Simulation summary

Q: What does r2SCAN+rVV10 give for K2HfF6 in C2/c, No. 15?
A: The net spin moment is 0.0 μB/atom.

Q: What does r²SCAN give for CsCl-type LuRh?
A: The net spin moment is 0.0 μB/atom.